Computed values

Compound, System, Method, Remark, Result
Si–Si bond-breaking reaction between liquid water and an edge SiH₂-Si unit of the H-saturated Si10 cage representing a silicon (100) facet, "model with 3 extra explicit waters, reacting directly in pure water without forming an adduct", ωB97M-V/SMD//B3LYP-D4, "this method missed its lab check; no saddle was found, so a constrained structure stands in for it", "electronic energy of the first transition state relative to the separated reactants (Si-O forms, Si-Si breaks and 2 H transfers) 78.4 kJ/mol"
gaseous HfCl(OMe), name: chloro(methoxo)hafnium, binary-encounter-Bethe (BEB) theory on Hartree-Fock orbitals with an ωB97M-V threshold, not checked against measurements; Hartree-Fock's electronic state may differ from DFT's; the spin-orbit correction may lower a closed shell slightly too much, ⟨σ_ion v⟩ for Maxwellian electrons at kT_e = 2 eV 9.8e-16 m³/s; ⟨σ_ion v⟩ for Maxwellian electrons at kT_e = 3 eV 5.2e-15 m³/s; ⟨σ_ion v⟩ for Maxwellian electrons at kT_e = 5 eV 2.4e-14 m³/s; ⟨σ_ion v⟩ for Maxwellian electrons at kT_e = 10 eV 1e-13 m³/s
Si substituting for Al at the Σ5 (310)[001] symmetric tilt grain boundary in θ-CuAl2, one solute atom per 0.91 nm², RPBE, not checked against measurements, "Rice-Wang change in work of separation per solute atom, solute at its most stable site on either fracture surface (negative if embrittling) -0.22 eV"
gas-phase dissociative electron attachment e⁻ + Hguan → CH3CHNC(N(CH3)2)NHCH(CH3)2⁻ + CH3, "parent molecule: N,N'-diisopropyl-N'',N''-dimethylguanidine", B2GP-PLYP-D3(BJ)//ωB97X-D3(BJ), not checked against measurements, thermochemical onset at 0 K 3.13 eV
the gas-phase dissociative electron attachment e⁻ + SnMe2Br → SnMe2 + Br⁻, -, r²SCAN-D4//ωB97X-D3(BJ), not checked against measurements, thermochemical onset at 0 K -0.65 eV
bond-breaking step that turns adsorbed CHNH into adsorbed HCN plus hydrogen adatom on Al/Sc-terminated Al₃Sc(111), -, harmonic transition-state theory on optB88-vdW//rev-vdW-DF2, the same calculation in rev-vdW-DF2 missed its lab check on barriers, "log10(kf/s⁻¹) at 200 °C 2.3; log10(kf/s⁻¹) at 300 °C 4.2; log10(kf/s⁻¹) at 400 °C 5.6; log₁₀(k_−1/s⁻¹), reverse step, per site with θ = 1 for each reacting adsorbate, T = 300 °C 3.3"
the gas-phase ion-pair formation e⁻ + Al(iPr)2 → Al(iPr)⁺ + iPr⁻ + e⁻, -, r²SCAN-D4//ωB97X-D3(BJ), not checked against measurements, thermochemical onset at 0 K 8.94 eV
"H-adsorbed Si(100) (θ = 6.8 H/nm², clean starting surface: p(2×2), buckled dimers)", "reaction 1/2 H2(g) → H(surface), 1.18 nm² surface cell", r²SCAN+rVV10, this method missed its lab check on metals, "ΔEr averaged over coverage from 0 to this value -1.08 eV; coverage-averaged reaction energy, 5.1 nm⁻² → this coverage -1.11 eV"